[HSE03] triclinic AlGa₆InN₈ (space group P1, #1) (remark: doubtful: it includes the strain energy of another functional's geometry): mixing energy relative to InGa₃N₄ and AlGa₃N₄ in the Cm structure = 1.081 meV atom⁻¹